Simulation summary

B3 aluminium antimonide, Sc_Al
functional: r²SCAN+rVV10
Bader charge of the Sc atom (defect charge 0): 1.59 e

indium aluminum nitride (InAl7N8) in No. 8, Sc_Al, chemically ordered alloy, 2a site, 4 N neighbors, mean bond length 1.91 Å
functional: r2SCAN
Bader charge of the Sc atom (defect charge 0): 1.89 e